{"compound": "ordered PdTe0.5Se0.5S", "space_group": "P1", "system": "P1 order with 44% unlike pairs", "method": "PBEsol", "volume [Å³ per atom]": 21.2}
{"compound": "cubic double perovskite TaScBa2O6", "method": "HSE06", "formation energy [eV per atom]": -3.36}
{"compound": "RhPt5", "space_group": "P4/mmm", "system": "+4.5% biaxial strain in the (001) plane, other dimensions held", "method": "r2SCAN", "remark": "doubtful", "energy relative to the unstrained cell [meV/atom]": 95.91}
{"compound": "SnRh2Cr", "space_group": "I4/mmm", "method": "MACE-MPA-0 (machine-learned potential)", "volume [Å³ per atom]": 15.4}